Computed values

Task: estimate the transition-state theory on rev-vdW-DF2//r2SCAN+rVV10 result for MoCl5 adsorbed on a full inhibitor layer of benzotriazole (bound by benzotriazole → C6H4N3* + ½ H2; 5.0 per nm²), less one molecule per cell, on bare TiN(100) (1.78 nm² cell, gas at 10 Pa) (remark: not checked against measurements; it binds more strongly between the inhibitors; its electronic state is in doubt; the adsorbed precursor is ionized, so this holds only at about one per cell; with estimated vibrations).
Answer: log10(equilibrium coverage) of the molecularly adsorbed species at 400 °C, as a fraction of sites and with reactions neglected -7.0

Task: estimate the transition-state theory on optB88-vdW//r2SCAN+rVV10 result for HfCl4 adsorbed on a full inhibitor layer of butylamine (bound by BuNH2 → C4H10N* + ½ H2; 6.1 per nm²), less one molecule per cell, on Cu (111), bare (supercell area 1.48 nm², p_gas = 10 Pa) (remark: not checked against measurements; the adsorbed precursor has a lower state, perhaps behind a barrier; with estimated vibrations).
Answer: log10(equilibrium coverage) of the molecularly adsorbed species at 250 °C, as a fraction of sites and with reactions neglected -7.1

Q: What does transition-state theory on HSE06-D3(BJ)//r2SCAN+rVV10 give for MoCl5 adsorbed on a full inhibitor layer of aniline (bound by aniline + OH* → C6H6N* + H2O; 4.2 per nm²), less one molecule per cell, on amorphous HfO2 with 6.7 OH per nm² (1.19 nm² cell, gas at 10 Pa) (remark: not checked against measurements; one patch of a glass that a learned potential made; with estimated vibrations)?
A: The log10(equilibrium coverage) of the molecularly adsorbed species at 400 °C, as a fraction of sites and with reactions neglected is -0.8.

Q: What does transition-state theory on optB88-vdW//r2SCAN+rVV10 give for butanoic acid adsorbed on bare Ru(0001) (1.01 nm² cell, gas at 10 Pa) (remark: not checked against measurements)?
A: The log10(equilibrium coverage) of the molecularly adsorbed species at 250 °C, as a fraction of sites and with reactions neglected is -2.8.